Simulation summary

Task: estimate the RPBE ΔSCF on r2SCAN+rVV10 geometries result for a C atom (bonded to 3 H and C; one of 3 alike) of intact adsorbed AlEt3 on clean (110)-oriented NiAl surface (coverage 1.08 per nm²) (remark: its lab check passed, but had no case like this; the hole is probably overscreened in this small cell; a charge-transfer final state, so the main line may lie higher).
Answer: core-level C 1s binding energy (from the Fermi level, calibrated to one measured line) 284.52 eV

Q: What does DFT-r2SCAN give for the bound B–vacancy pair, with the vacancy on the W site, in WSi₂ (space group I4/mmm, no. 139) (remark: not checked against measurements)?
A: The log10 of the vacancies per host atom needed to trap half of the B (100 °C) is -12.0, the log10 of the vacancies per host atom needed to trap half of the B (400 °C) is -7.1 and the log10 of the vacancies per host atom needed to trap half of the B (800 °C) is -4.9.

Q: What does DFT-r2SCAN give for polar orthorhombic (Pca21) Hf₀.₅Zr₀.₅O₂ with Sc on 6.25% of the cation sites and compensating vacancies on 1.56% of the O sites ((111) film at +3% biaxial strain, one quasi-random Hf15Zr15Sc2O63 cell) (remark: not checked against measurements)?
A: The mean static permittivity (at fixed strain) is 31.5, the static permittivity normal to the film (at fixed strain) is 30.0, the mean optical permittivity is 4.79, the static permittivity along the long axis a (at fixed strain) is 21.5, the static permittivity along b (at fixed strain) is 32.4 and the static permittivity along the polar axis c (at fixed strain) is 40.6.

Task: estimate the r2SCAN-D4//PBE0-D3(BJ) result for the gas-phase reaction GeHMe3 → GeHMe2 + Me.
Answer: bond dissociation enthalpy at 298 K 309.2 kJ/mol

Task: estimate the PBE0-D3(BJ) result for the gas-phase reaction AlMeCl2(NMe3) → AlMeCl2 + NMe3.
Answer: Al-N distance to the leaving ligand in the reactant 2.033 Å, total Wiberg-Mayer bond order to the leaving ligand 0.40, relaxed force constant of the bond that breaks 128 N/m, Bader charge on the leaving ligand in the reactant 0.02 e and electronic dissociation energy to unrelaxed fragments 206 kJ/mol

Task: estimate the r2SCAN+rVV10 result for polar orthorhombic (Pca21) ZrO2 with Lu on 3.12% of the cation sites and Nb on 3.12% of the cation sites (stress-free, one quasi-random Zr30LuNbO64 cell, lowest unconstrained path found for polarization reversal in 32 formula units) (remark: not checked against measurements).
Answer: switching barrier 35.1 meV per formula unit

Q: What does RPBE//rev-vdW-DF2 give for SiH3N(C(CH3)(NCH3))(CH3) adsorbed on Ru(10-15) (remark: the same calculation in rev-vdW-DF2 missed its lab check)?
A: The adsorption energy (negative if bound) is -2.49 eV and the formation energy (against CH4(g), NH3(g), SiH4(g) and H2(g)) is 2.78 eV.

Q: What does r2SCAN molecular dynamics give for a primary O recoil in SiO₂ (α-quartz structure, bonded to 2 Si, 180-atom cell at 0 K, kicked about 3° off [11-20], 22° from pointing at a bonded neighbour, on a line that passes 0.3 Å from the O atom 4.9 Å ahead)?
A: The greatest kinetic energy of any other atom (after a recoil of 11.9 eV) is 4.7 eV, the greatest kinetic energy of any other atom (after a recoil of 14.3 eV) is 5.7 eV, the greatest kinetic energy of any other atom (after a recoil of 17.2 eV) is 6.9 eV, the greatest kinetic energy of any other atom (after a recoil of 20.6 eV) is 8.3 eV, the greatest kinetic energy of any other atom (after a recoil of 24.8 eV) is 10.0 eV and the greatest kinetic energy of any other atom (after a recoil of 29.7 eV) is 11.9 eV.

Q: What does TASK give for amorphous In-Ga-Sn-Zn oxide (In:Ga:Sn:Zn = 2:1:1:2) (remark: a learned potential made the glass; not checked against measurements; this method's gaps are too narrow, to judge by measurements on In-Ga-Zn oxides; larger cells give narrower gaps)?
A: The computed gap with tail states is 2.06 eV.

Task: estimate the RPBE on rescaled PBEsol geometries result for Co (space group Fm3̄m, no. 225).
Answer: bulk density of states at the Fermi level 1.24 states/(eV atom)

Q: What does ωB97M-V/C-PCM//B3LYP-D4 give for the process H₂O₂ + SiH(OH)₂(GeH₃) → H₂O + SiH(OH)₂(OGeH₃) in the aqueous phase (undissociated molecules at 1 mol/L in pure water, no explicit solvent) (remark: checked against only a few measurements)?
A: The Gibbs energy of reaction at 25 °C is -472.3 kJ/mol.

Task: estimate the r2SCAN ΔSCF result for a Ga atom (neighbours O at 1.78, 1.83, 1.88 and 2.04 Å; nearest metal Ga at 2.85 Å; 3.0 Å from the defect) at an O vacancy (charge +2; the missing O was bonded to 1 In and 2 Ga; nearest metals Ga at 2.2 Å, In at 2.6 Å, Ga at 3.0 Å, Zn at 3.4 Å and In at 3.5 Å) in amorphous In-Ga-Zn oxide (In:Ga:Zn = 1:3:2) (remark: not checked against measurements; a learned potential made the glass; includes a lasting rearrangement of the glass; without the cell's charged background, about 0.2 eV higher per unit of positive charge).
Answer: core-level Ga 2p binding-energy shift (relative to its element's mean in the defect-free film) 0.66 eV

Task: estimate the RPBE ΔSCF on r2SCAN+rVV10 geometries result for an N atom (bonded to N and 2 C, and to Cu of the surface) of intact adsorbed Me2NNH2 on bare Cu(111) (coverage 1.14 per nm²) (remark: not checked against measurements; the hole is probably overscreened in this small cell).
Answer: core-level N 1s binding-energy shift (relative to N bonded to N and 2 C in gaseous Me2NNH2, after adding the adsorbate-free surface's work function) 0.18 eV

Task: estimate the DFT-r2SCAN result for an O atom (bonded to 3 In and 1 Zn; 2.61 Å from the defect) at an O vacancy (charge 0; the missing O was bonded to 3 In and 1 Ga; nearest metals Ga at 1.4 Å, In at 1.9 Å, In at 2.2 Å, In at 2.6 Å and Ga at 3.4 Å) in amorphous InGaZnO₄ (a-InGaZnO₄) (remark: such values missed their lab check; a learned potential made the glass).
Answer: quadrupole coupling C_Q of ¹⁷O 1.57 MHz and field-gradient asymmetry η 0.60

Q: What does ωB97M-V//r2SCAN+rVV10 give for SiMe3(NHSiMe3) adsorbed on bare Si(100), with buckled dimers (p(2×2)) (coverage 0.85 per nm², reacted: split into SiC3H9 (on Si) and SiC3H10N (on Si), 1 Si-N bond opened) (remark: the same calculation in r2SCAN+rVV10 missed its lab check; other products may be lower)?
A: The reactive adsorption energy from the gas (negative if exothermic) is -2.73 eV.

Task: estimate the DFT-r2SCAN result for an O atom (bonded to 1 Ga and 3 Zn; 2.92 Å from the defect) at an O vacancy (charge 0; the missing O was bonded to 2 Ga and 1 Zn; nearest metals Ga at 1.4 Å, Ga at 1.6 Å, Zn at 1.7 Å, Ga at 3.1 Å and Ga at 3.5 Å) in amorphous phase of In-Ga-Zn-O with 1:1:4 cation stoichiometry (remark: such values missed their lab check; a learned potential made the glass).
Answer: quadrupole coupling C_Q of ¹⁷O -2.58 MHz and field-gradient asymmetry η 0.35